Computed values

We ran LAK on r2SCAN geometries on SiGe (F-43m) with Al on 3.7% of the Si sites (8.7×10²⁰ cm⁻³) (ordered alloy, periodic array of neutral dopants, at the undoped r2SCAN lattice, no spin-orbit coupling) (remark: not checked against measurements) and found that its number of free holes per dopant atom is 1. When a surface O atom (bonded to H and Hf, and to Zr of the adsorbate; level with the adsorbate-free surface's top heavy atom; one of 2 alike) beside reacted Zr(NMe2)4 (turned into C8H25N4Zr (with H from the slab, on Hf and O)) on a-HfO2 (6.7 OH/nm²) (surface concentration Γ = 0.84 nm⁻²) is calculated with PBEsol ΔSCF on r2SCAN+rVV10 geometries (remark: its lab check passed, but had no case like this; one small patch, and a learned potential made the glass; other products may be lower), the O 1s core-level binding energy (CLBE, from the surface's pre-adsorption vacuum level, aligned to one measured peak) is 536.22 eV and the XPS chemical shift of O 1s from the substrate component is 1.71 eV. We ran ωB97X-D3(BJ) on the reactant complex (RC) of the protolysis TaCl5(g) + H2O2(g) → Ta(OOH)Cl4(g) + HCl(g) (in the singlet electronic state) and found that its length of the Ta–Cl bond that is cleaved in the reaction is 2.36 Å, its Ta-Cl Mayer bond order (bond broken by the reaction) is 1.01, its length of the H–O bond that is cleaved in the reaction is 0.98 Å, its H-O Mayer bond order (bond broken by the reaction) is 0.93, its Ta–O distance (bond formed in the reaction) is 2.33 Å and its Mayer bond order of the Ta–O bond formed in the reaction is 0.36. We ran r2SCAN+rVV10 on a single Mo adatom on Ru(0001) under 3% of biaxial tension (remark: this method missed its lab check on metal adatoms) and found that its energy change on adsorbing an isolated atom on the surface (negative if bound) is -5.286 eV. When an O vacancy near the interface of SiO2 on relaxed Si0.25Ge0.75(001) (0.1 Å into the Si0.25Ge0.75 from interface 1, total charge 0, reaction: Si-Si + H2 → Si-H + H-Si) is calculated with hybrid DFT (HSE06) (remark: one path at one site in one model; not checked against measurements), the energy of the transition state with respect to the neutral site plus free H2 is 2.31 eV and the formation energy of the final state from the neutral site and gas-phase H2 is 0.56 eV. We ran PBE0-D3(BJ)//ωB97X-D3(BJ) on gas-phase silyl group transfer between SiH2Cl2 and Si2H6 producing SiH3SiH2Cl and SiH3Cl (remark: not checked against measurements) and found that its ΔH‡ (298 K, singlet path, vs. separated reactants) is 205.4 kJ/mol. We ran RPBE//rev-vdW-DF2 on the elementary step CCHCH2CCCH2CHC* + O* → CCHCH2CCCHCHC* + OH* on Ir(211) and found that its activation barrier with respect to the separately adsorbed reactants is 1.13 eV. We ran RPBE//r2SCAN+rVV10 on the etch step (*Ge)2(*GeF)SiF + F(g) → (*Ge)2SiF2 + *GeF• (F• breaking the Si-Ge dimer bond, from the Si side) on Si0.5Ge0.5(100)(2×1) with one F per dimer atom (initial bond lengths at one Si site: Si–F 1.59 Å, Si–Ge 2.38, 2.39, 2.46 Å, cell area 1.22 nm²) (remark: not checked against measurements; one random arrangement of the alloy) and found that its ΔE from the separated reactants to the product is -3.91 eV. When a surface Si atom (bonded to 3 Si, and to O of the adsorbate; 0.4 Å below the adsorbate-free surface's top heavy atom) beside intact adsorbed hexafluoroacetylacetone (enol) on bare Si(100), with buckled dimers (p(2×2)) (coverage 0.85 per nm²) is calculated with PBEsol ΔSCF on r2SCAN+rVV10 geometries (remark: its lab check passed, but had no case like this), the Si 2p3/2 core-level binding energy (CLBE, from the surface's pre-adsorption vacuum level, aligned to one measured peak) is 105.10 eV and the XPS chemical shift of Si 2p3/2 from the substrate component is 0.76 eV. We ran scalar-relativistic MP2 on an isolated pair of neutral Xe and W atoms (lowest electronic state found, head-on collision, by centre-of-mass energy) (remark: not checked against measurements) and found that its minimum approach distance at an energy of 300 eV is 1.015 Å and its minimum approach distance at an energy of 1000 eV is 0.755 Å. When AlMe3 adsorbed on bare NiO(100) (coverage 0.73 per nm², intact) is calculated with RPBE-D3//r2SCAN+rVV10 (remark: not checked against measurements; no Hubbard U), the adsorption energy with respect to half a free trimethylaluminum dimer is -1.61 eV. When In-doped zinc-blende AlN (33.3% of cations replaced) (0 GPa, Al32In16N48 quasirandom supercell, single configuration) is calculated with r2SCAN+rVV10, the mean qB(Al) is 2.49 e, the mean qB(In) is 1.52 e and the mean qB(N) is -2.17 e. When a C atom (in a molecule with no bond to the surface; bonded to O and Ru; C-O 1.17 Å, C-Ru 1.86 Å) of intact adsorbed tricarbonyl(1,3-cyclohexadiene)ruthenium on a-SiO2 (4.1 OH/nm²) (surface concentration Γ = 0.69 nm⁻²) is calculated with r2SCAN on r2SCAN+rVV10 geometries (remark: one small patch, and a learned potential made the glass; the surface is metastable, as it has a lower form), the net Bader charge of the carbon atom in the ground state is 0.91 e, the final-state Bader charge of C, including the core-hole charge is 0.31 e and the Bader electrons gained by the adsorbate upon core-hole creation (overestimates the charge transfer) is 0.06. When an O atom (bonded to 1 In, 1 Ga and 1 Zn; 1.76 Å from the defect) at interstitial H (charge +1; as a hydroxyl; nearest metals Ga at 2.5 Å, Zn at 2.5 Å, Zn at 2.5 Å, Zn at 2.6 Å and Ga at 3.0 Å) in amorphous InGaZnO4 is calculated with LAK on r2SCAN geometries (remark: such values missed their lab check; a learned potential made the glass), the oxygen-17 quadrupolar coupling C_Q is -2.96 MHz. We ran DD-r2SCAN on Cu on Ge's site in diamond-cubic Ge in Fd-3m (in its lowest form at each charge) (remark: the spin is unsure) and found that its acceptor level (0/-1) above Ev is 0.12 eV, its pressure dependence of the (0/-1) level above EV, d(ET − EV)/dP is -5 meV/GPa and its d[EC − ε(0/-1)]/dP is 53 meV/GPa. Measurements on Ge (Fd-3m) find a defect level above the valence band of 0.04 eV (for Cu, acceptor). When V_{Si}-V_{N} in beta-Si3N4 in P6_3/m, No. 176 (N site surrounded by 3 Si atoms averaging 1.74 Å away, m_tot(q = -1) = 0 μB, m_tot(q = -2) = 1 μB, q = -2 not in its ground-state configuration) is calculated with DFT (r2SCAN) (remark: one charge is never the lowest (negative U); one vibration describes it poorly; such values missed their lab check), the effective phonon energy at charge -1, -1/-2 configuration coordinate is 86 meV, the SHR in charge state -2, from the geometry of charge state -1 is 100 and the effective phonon energy at charge -2, -1/-2 configuration coordinate is 28 meV. We ran r2SCAN with semicore states on an In atom (bonded to 6 O at 2.09 to 2.26 Å) in amorphous indium gallium zinc oxide with an atomic ratio of In:Ga:Zn = 10:1:1 (melt-quench model no. 2, without defects) (remark: such values missed their lab check, which had only other elements; a learned potential made the glass) and found that its C_Q (e²qQ/h) of ¹¹⁵In is 202 MHz. We ran DFT-PBEsol on rutile TiO2 ((101) film strained 50% of the way to the lattice of MoO2, space group P1, the ideal rutile cell's axes, single domain at 0 K and fixed strain) (remark: the same calculation in r2SCAN+rVV10 missed its lab check; seems to include a switch that may be irreversible; undoped rutile TiO2 comes out much too soft) and found that its secant permittivity along the film normal between ±1 MV/cm is 430, its out-of-plane induced polarization at 1 MV/cm (stiffer sense) is 37.58 μC/cm² and its capacitive energy density at 1 MV/cm (E ⊥ film plane, stiffer bias direction) is 16.53 J/cm³. When F_{i}-P_{N} in wurtzite GaN in P6_3mc, No. 186 (charge 0, spin 1/2, about Cs symmetry, nucleus: Ga with 4 N at 1.96 to 2.01 Å and 1 F at 2.08 Å, 3.75 Å from the atom with the most spin, mean of 2 alike) is calculated with DD-PBE0 on HSE06 geometries (remark: this charge is never the stable one), the e²qQ/h for ⁶⁹Ga is -5.26 MHz and the spin density integrated over the atom's Voronoi cell is -0.001 electrons. When Hf0.5Zr0.5O2, tetragonal, S.G. P42/nmc, 6.25% of cation sites occupied by Sn (Hf15Zr15Sn2O64 SQS supercell, one configuration, matched to the polar phase's (111) plane at 0% biaxial strain, own lowest-energy orientation) is calculated with DFT-PBEsol (remark: the same calculation in r2SCAN+rVV10 missed its lab check), the mean strain-clamped static permittivity, electronic plus ionic is 71.4, the static permittivity normal to the film at fixed strain, with its fourfold axis at about 55° to the film's normal is 79.9, the minimum principal static dielectric constant (clamped, constant strain) is 19.4, the intermediate principal static dielectric constant at constant strain is 81.9 and the highest principal static k value at fixed strain is 113.0. We ran PBEsol ΔSCF on r2SCAN+rVV10 geometries on a C atom (bonded to 2 H, N and C; one of 2 alike) of intact adsorbed SiMe3(NEt2) on pristine Mo(110) (surface concentration Γ = 0.89 nm⁻²) (remark: its lab check passed, but had no case like this) and found that its EB(C 1s) (EF = 0, calibrated to one experimental line) is 285.94 eV. We ran r2SCAN + T-matrix and Boltzmann transport on Mg_{Al} in alpha-Al2O3 (charge state -1, free-carrier scattering neglected, defect concentration 1 × 10²⁰ cm⁻³) (remark: this method missed its lab check on dopants that give free carriers; the defect's scattering is probably a little low) and found that its lattice thermal conductivity perpendicular to the c axis at 300 K is 37.5 W/(m·K) and its lattice thermal conductivity along the c axis at 300 K is 39.1 W/(m·K). When a full inhibitor layer of trichloro(propyl)silane (bound by Si(nPr)Cl3 → SiC3H7Cl2* + Cl*) on clean TiN(100) (in-plane cell area 1.78 nm², areal density of 1.7 molecules/nm²) is calculated with r2SCAN+rVV10 (remark: this method missed its lab check on layers' densities and losses; its electronic state is in doubt), the reaction energy per molecule, averaged over the layer is -2.40 eV and the adsorption reaction energy of the weakest-bound molecule in the layer (negative = exothermic) is -2.27 eV. When the H interstitial near the SiO2/Si(001) interface (model 3) (8.3 Å into Si from interface 1, 2 Si bonds at q = +1, 1 Si bonds at q = -1) is calculated with hybrid DFT (HSE06) (remark: one site in one model; a metastable level; this method missed its lab check), the (+1/0) charge transition level above the Si VBM is 0.86 eV, the EC − Et (+1/0, Si) is 0.26 eV, the (+1/0) charge transition level above the a-SiO2 VBM is 4.27 eV, the conduction band minimum of amorphous SiO2 minus the (+1/0) charge transition level is 3.20 eV, the (0/-1) charge transition level above the Si VBM is 0.65 eV and the EC − Et (0/-1, Si) is 0.47 eV.